Ti4Ta2C5 in C2/m, (131) surface, ending in Ti4Ta2C5 over Ti4Ta2C5 by r2SCAN meta-GGA → workfunction 3.86 eV
ordered AlAs0.5P0.5 in P-4m2, As vacancy (V(As)) by DD-RSH-CAM (remark: further charges may be stable) → (3+/+) level relative to the valence band maximum 0.45 eV, (3+/+) level's depth below the conduction band minimum 1.67 eV, (+/-) level relative to the valence band maximum 1.49 eV, (+/-) level's depth below the conduction band minimum 0.63 eV